First-principles data

compound, case, functional, remark, result
amorphous In-Ga-O with In:Ga = 3:1, "In atom (neighbours O at 2.09, 2.14, 2.14, 2.18, 2.19 and 2.47 Å; nearest metal In at 3.24 Å; 4.74 Å from the defect) at an O vacancy holding one H (charge 0; as H on metal; the missing O was bonded to 2 In and 1 Ga; nearest metals In at 2.0 Å, In at 2.1 Å, In at 3.4 Å, In at 3.5 Å and In at 3.7 Å)", LAK on r²SCAN geometries, not checked against measurements; a learned potential made the glass; the isotropic part lacks core polarization; this form is never the stable one in HSE06, Fermi contact term for ¹¹⁵In 52.1 MHz; ¹¹⁵In HFCC (smallest-magnitude principal component) 48.9 MHz; second-strongest principal hyperfine coupling to the indium-115 nucleus 49.6 MHz; strongest principal hyperfine coupling to the indium-115 nucleus 57.9 MHz
tetragonal P4mm PbTiO3(001) slab between two Co-terminated CoAl(001) contacts held at the same potential, "17 cation planes thick, ending in PbO, CsCl-type CoAl strained to fit the film, abrupt single-domain model", PBEsol on r²SCAN+rVV10 geometries, "the same calculation in r2SCAN+rVV10 missed its lab check; sensitive to spin; carriers spilled into the film in r2SCAN+rVV10, so barriers and fields reflect a pinned band edge, not the interface; includes any change in the interface's bonding", change in electron barrier height on polarisation reversal (pointing away from the electrode minus towards it) 0.73 eV
gaseous CHI3, name: triiodomethane, binary-encounter-Bethe (BEB) theory on Hartree-Fock orbitals with an ωB97M-V threshold, not checked against measurements, maximum total EI cross section 17.5 Å²; E(σ_max) for electron-impact ionization 56 eV
BMe3 adsorbed on amorphous HfO2 with 6.7 OH per nm², "coverage 0.84 per nm², intact", HSE06-D3//r²SCAN+rVV10, "not checked against measurements; one small patch, and a learned potential made the glass", "adsorption energy, negative when adsorption is favourable -0.90 eV"
"amorphous Si2N2O with 1.7 NH2, 3.4 OH and 3.4 NH per nm²", "reaction O-H* + MoOCl4 → O-MoCl4(OH)*, 1.18 nm² cell", HSE06-D3(BJ)//r²SCAN+rVV10, r2SCAN+rVV10 missed its lab check on barriers; a higher saddle may lie on the way; its edge-sharing tetrahedra may be unusually reactive; one patch of a glass that a learned potential made; the slab has a lower form, activation energy Ea referenced to the adsorbed state 0.88 eV; transition-state energy relative to the separated reactants -0.37 eV
the gas-phase dissociative electron attachment e⁻ + Hf(tBu)Cl3 → Hf(tBu)Cl2⁻ + Cl, -, B2GP-PLYP-D3(BJ)//ωB97X-D3(BJ), not checked against measurements, thermochemical threshold at 0 K 4.52 eV
WOCl4 adsorbed on the bare (111) facet of Cu, "coverage 1.14 per nm², intact", rev-vdW-DF2, "partly dissociated, with a bond stretched by over 18%", shortest W-Cu bond length between adsorbate and surface 2.59 Å
BH2OC(CH3)(CHC(CH3)(O))(a) → BHOC(CH3)(CHC(CH3)(O))(a) + H(a) on molybdenum(110), -, rev-vdW-DF2, this method missed its lab check, Ea from the adsorbed reactant 0.35 eV; apparent activation energy relative to the gas-phase reactant -3.07 eV